crystal & space group & theory & stiffness matrix element C44 [GPa] & isotropic Poisson ratio (VRH) & calculated Vickers hardness (empirical relation) [GPa] & longitudinal sound speed in the polycrystalline material [km/s] & transverse acoustic velocity vT in polycrystalline form [km/s] & Debye temperature from elastic wave velocities [K] \\
\hline
InB5P6 & R3 & PET-OMat-S (machine-learned potential) & 93.61 & 0.183 & 15.40 & 8.565 & 5.336 & 731.6 \\